{"compound": "α-alumina", "system": "Y_Al–Zr_Al complex, charge -1, spin 1, about C1 symmetry, nucleus: Al with 6 O at 1.73 to 2.05 Å, 3.64 Å from the atom with the most spin", "method": "DD-PBE0 on HSE06 geometries", "²⁷Al quadrupolar coupling constant [MHz]": -11.2, "Voronoi atomic spin population ρ [electrons]": 0.004}